Simulation summary

r²SCAN run on V3Co2 in C2/c finished: average distance from the V site to its 12 nearest neighbors = 2.588 Å
r²SCAN run on VNi₅ in C2/m finished: average distance from the V site to its 12 nearest neighbors = 2.471 Å